According to r²SCAN, rhombohedral MgBe$_{2}$Zn$_{2}$S$_{5}$ (R3m) has an atomic volume of 18.1 Å3/atom. At the PET-MAD-S 1.6 (machine-learned potential) level, hexagonal Hf$_{4}$ZnInC$_{2}$ (P-6m2) shows an atomic volume of 16.7 Å3/atom. At the GGA-PBEsol level, monoclinic Fe$_{2}$Co$_{4}$Pd$_{3}$Pt$_{3}$ (Cm) shows an atomic volume of 13.1 Å3/atom. At the EAM (force field) level, tetragonal TaPt (P4/mmm) (remark: doubtful: it relaxed to a cell whose proportions differ from the given one's by over 8%) shows an atomic volume of 16.6 Å3/atom. At the SevenNet-0 (machine-learned potential) level, orthorhombic TaTiRu$_{6}$ (Pmm2) shows an atomic volume of 14.6 Å3/atom. At the GGA-PBEsol level, monoclinic MgCd$_{2}$Se$_{3}$ (C2) shows an atomic volume of 24.3 Å3/atom. According to MACE-MPA-0 (machine-learned potential), Fe2PtPdNi2 (P4/mmm) has an atomic volume of 13.1 Å3/atom. According to HSE, orthorhombic HfFe$_{2}$Ni$_{3}$ (Imm2) has an atomic volume of 13.3 Å3/atom. According to r²SCAN, trigonal TiNb$_{3}$C$_{2}$As$_{2}$ (P3m1) has an atomic volume of 14.1 Å3/atom. At the HSE level, hexagonal TiHf$_{8}$ (P6/mmm) shows an atomic volume of 21.8 Å3/atom. According to HSE, Nb4Ag3 (P6/mmm) has an atomic volume of 17.7 Å3/atom. At the MACE-MPA-0 (machine-learned potential) level, tetragonal AlRh$_{7}$Ni$_{6}$Ag$_{2}$ (I-42m) shows an atomic volume of 13.4 Å3/atom.